Calculated properties

AgMgPdSn [F-43m], on the lattice of LiMgPdSn | DFT-r2SCAN | electronic density of states near the Fermi level (within about 0.2 eV) 0.228 states/eV per atom | Fermi-surface average of vF 12.08 10⁵ m/s
Zn₂BaSi₂ [I4/mmm] | DFT-r2SCAN | electronic density of states near the Fermi level (within about 0.2 eV) 0.159 states/eV per atom
WTa [P4/nmm] | DFT-PBE | electronic density of states near the Fermi level (within about 0.2 eV) 0.612 states/eV per atom | Fermi-surface average of vF 7.134 10⁵ m/s
C15 HfW2 [Fd-3m] | DFT-r2SCAN | electronic density of states near the Fermi level (within about 0.2 eV) 0.366 states/eV per atom
HfTa₃C₄ [P4/mmm] | LDA+SOC | electronic density of states near the Fermi level (within about 0.2 eV) 0.314 states/eV per atom
fcc calcium, under biaxial strain of -3% in the (001) plane | DFT-r2SCAN | electronic density of states near the Fermi level (within about 0.2 eV) 1.170 states/eV per atom | Fermi-surface average of vF 4.467 10⁵ m/s | ħω_p (directional average) 4.550 eV | Drude plasma frequency for light polarized in the basal plane 4.578 eV | intraband plasma frequency ωp (E ∥ c) 4.493 eV | ⟨ρλ⟩ (orientational average) 12.90 10⁻¹⁶ Ω m²
B2 ZnAu [Pm-3m], under biaxial strain of +0.8% in the (001) plane | DFT-PBEsol | electronic density of states near the Fermi level (within about 0.2 eV) 0.231 states/eV per atom | Fermi-surface average of vF 14.81 10⁵ m/s | ħω_p (directional average) 9.493 eV | Drude plasma frequency for light polarized in the basal plane 9.505 eV | intraband plasma frequency ωp (E ∥ c) 9.469 eV | ⟨ρλ⟩ (orientational average) 8.149 10⁻¹⁶ Ω m²
antifluorite magnesium stannide, under 0.5 GPa pressure | DFT (LDA) | electronic density of states near the Fermi level (within about 0.2 eV) 0.070 states/eV per atom
OsO2 [P42/mnm] | TPSS | electronic density of states near the Fermi level (within about 0.2 eV) 0.456 states/eV per atom
InAg₂Au [P-6m2] | DFT-r2SCAN (remark: doubtful) | electronic density of states near the Fermi level (within about 0.2 eV) 0.308 states/eV per atom | Fermi-surface average of vF 9.071 10⁵ m/s
Al₅Mo₃ [P4/mmm], at the lattice parameters of Nb₃Al₅ | DFT-PBEsol | electronic density of states near the Fermi level (within about 0.2 eV) 0.905 states/eV per atom
AlB2 [P6/mmm] | PW91 | electronic density of states near the Fermi level (within about 0.2 eV) 0.124 states/eV per atom